First-principles data

1. zinc-blende gallium phosphide, Mg_Ga–O_P center, charge 0, atom: P with 3 Ga at 2.32 to 2.35 Å and 1 Mg at 2.52 Å, 2.5 Å from the defect: r²SCAN ΔSCF (remark: such values missed their lab check, which had only other elements; one k-point can split like atoms by about 0.3 eV) P 2p core-electron binding energy shift (ΔCEBE) relative to the pristine lattice -0.55 eV, initial-state term of ΔE_B(P 2p) (defective minus perfect crystal) -0.62 eV, final-state contribution to the P 2p core-level shift relative to the perfect crystal 0.07 eV
2. alpha-alumina, Hf_Al–Hf_Al center, charge -2, atom: O with 2 Al at 1.72 to 1.84 Å and 2 Hf at 2.02 Å, 2.0 Å from the defect: r²SCAN ground-state Bader charge of O -1.51 e, change in O Bader charge relative to the perfect crystal 0.16 e
3. silicon-I, Bi_Si–Se_Si center, charge 0, spin 1/2, about C3v symmetry, nucleus: Bi with 3 Si at 2.62 to 2.63 Å and 1 Se at 3.16 Å, part of the defect, 3.86 Å from the atom with the most spin: PBEsol on HSE06 geometries (remark: probably depends on the cell's size) net unpaired spin inside the atomic Voronoi polyhedron 0.007 electrons
4. rutile (titanium dioxide), Re_Ti center, charge 0, spin 3/2, about D2h symmetry, nucleus: Ti with 6 O at 1.93 to 1.99 Å, 3.58 Å from the atom with the most spin, mean of 4 alike: HSE06 (remark: hardly checked against measurements for such a metal; much of the isotropic part may be the PAW potential's error; the orbital term is left out, and may be large) ⁴⁷Ti principal hyperfine coupling constant (smallest in magnitude) 0.11 MHz, intermediate-magnitude principal value of the ⁴⁷Ti hyperfine tensor -0.16 MHz, largest-magnitude principal value of the ⁴⁷Ti hyperfine tensor -0.64 MHz, core correction A_1c to the isotropic ⁴⁷Ti HFCC 0.50 MHz
5. first intermediate in the aqueous cleavage of the Si-Si bond of Si(SiH3)(OH)2-SiH3 (a cluster model of silicon) by HF, 6 further explicit waters, etchant at 1 mol/L, associative path; at this point: adduct: ωB97M-V/SMD//B3LYP-D4 Wiberg bond index (WBI) for the Si-Si bond to the departing group 0.91, partial charge on the central Si from IAO population analysis 1.12 e, IAO charge on the leaving Si 0.30 e, Si-F Wiberg bond order (new bond) 0.41
6. IrAl (Pm-3m), palladium diffusing by the vacancy mechanism, substituting for Ir, as a complex with a vacant Ir site: optB86b-vdW on r²SCAN geometries (remark: the same calculation in r2SCAN missed its lab check; an upper bound) activation energy for diffusion with a frozen-in vacancy concentration 4.45 eV
7. amorphous SiO2 with 2.1 OSiMe3 and 2.1 OH per nm², O atom (in CO; bonded to C) of reacted CO (turned into C2H3O (with CH3 from the slab, on Si)), coverage 0.69 per nm²: r²SCAN on r²SCAN+rVV10 geometries (remark: one small patch, and a learned potential made the glass; the surface is metastable, as it has a lower form; other products may be lower) Bader charge on O in the ground state -1.16 e, O Bader charge (core-hole state, incl. hole charge) -0.67 e, increase in the adsorbate's Bader electron population with the core hole (an overestimate of the charge transfer) 0.56
8. amorphous gallium zinc oxide with an atomic Ga:Zn ratio of 2:1, Ga atom (bonded to 4 O at 1.83 to 1.89 Å) (the higher in coupling of 2 such), non-defective cell, melt-quench realization 6: r²SCAN (remark: such values missed their lab check; a learned potential made the glass) ⁷¹Ga quadrupolar coupling constant C_Q 12.0 MHz, asymmetry parameter η of the electric field gradient tensor 0.89
9. GaF3(01-12) carrying one additional GaF3 formula unit, reaction Ga* + 3 F* + 2 Si(CH3)3(OCH3)(g) → GaF(OCH3)2(g) + 2 SiF(CH3)3(g) at the added Ga atom (originally bonded to 6 F), 2.01 nm² surface cell: ωB97M-V//r²SCAN+rVV10 (remark: r2SCAN+rVV10 missed its lab check on which materials etch) net reaction energy per atom removed 2.24 eV
10. Nb_6/ZrN(100) (clean surface), unreacted on the surface: RPBE (remark: the same calculation in r2SCAN+rVV10 missed its lab check) E(heaped or upright) − E(flat-lying) 0.93 eV
11. aqueous reaction SiF3-NHSi(OH)3 + F⁻ (Si–N cleavage, SiN_x cluster model), 3 additional explicit waters, etchant concentration 1 mol/L, associative mechanism, alternative to the lowest-energy path located: LC-ωPBE-D3(BJ)/SMD//B3LYP-D4 (remark: this method missed its lab check; ωB97M-V's Si-N barriers are far below those from measured etch rates) overall free-energy barrier ΔG‡ (25 °C, largest climb from the reactants or any earlier minimum) 66.7 kJ mol⁻¹
12. ordered Mg0.25Zn0.75Se (P-43m), Sc_Mg center, ordered alloy: DD-RSH-CAM (remark: a further charge may be stable; this method missed its lab check) most positive stable charge 1 e, lowest stable charge state q 0.00 e
13. amorphous In-Ga-Zn-O (In:Ga:Zn = 2:1:3), O atom (neighbours Zn at 2.04 Å (which has 4 O), In at 2.19 Å (5 O), In at 2.22 Å (5 O), Zn at 2.27 Å (4 O); 3.88 Å from the defect) at interstitial H (charge -1; as H on metal; nearest metals In at 1.9 Å, In at 2.0 Å, In at 3.0 Å, Zn at 3.5 Å and Zn at 3.6 Å): HSE06 ΔSCF on r²SCAN geometries (remark: not checked against measurements; a learned potential made the glass; usually not the lowest form at this charge; includes a lasting rearrangement of the glass; without the cell's charged background, about 0.2 eV higher per unit of positive charge) ΔE_B(O 1s) with respect to the pristine-film O average 0.19 eV
14. Al (aluminum) (Fm-3m), Ag impurity on the (111) surface, stepped (332) slab, no reconstruction, step type: B (close-packed, triangular microfacet), terrace width: 13.1 Å, coverage: 1 Ag per 8.5 Å of step, adatom site: terrace hcp: PBEsol (remark: not checked against measurements; on a coarse k-mesh) relative energy (lowest-energy terrace adatom site set to zero) 0.02 eV
15. gas-phase conversion of SiCl3OCH3 to SiCl2(OCH3)2 via protonolysis by CH3OH with release of HCl: transition-state theory with Eckart tunneling on ωB97M-V//ωB97X-D3(BJ) (remark: this method missed its lab check on rates) log10 rate constant (cm3 molecule-1 s-1, 100 °C, high-P limit) -23.5, log10 rate constant (cm3 molecule-1 s-1, 200 °C, high-P limit) -21.8, log10 rate constant (cm3 molecule-1 s-1, 300 °C, high-P limit) -20.6, log10 rate constant (cm3 molecule-1 s-1, 400 °C, high-P limit) -19.7
16. pristine Co(0001), surface Co atom (bonded to 9 Co, and to Si of the adsorbate; 0.1 Å below the adsorbate-free surface's top heavy atom; one of 3 alike) beside reacted SiBr4 (split into BrSi (on Co) and 3 × Br (on Co)), adsorbate coverage of 1.19 per nm²: PBEsol ΔSCF on r²SCAN+rVV10 geometries (remark: its lab check passed, but had no case like this; other products may be lower; about the mean of a spin-split line) Co 2p3/2 binding energy shift relative to the substrate peak -0.05 eV